Q: What does the RPA on two polymorphs (on r²SCAN's orbitals) give for CaBi2 intermetallic in C2/m?
A: The RPA energy relative to the other polymorph is 142 meV/atom.